At the rev-vdW-DF2 level, HCOOH adsorbed on Ru(10-15) precovered with 8.9 O per nm² (1.35 nm² cell) (remark: this method missed its lab check on clean surfaces; the search may have missed a lower arrangement of the layer) shows an energy of adsorption (negative = exothermic) of -0.97 eV.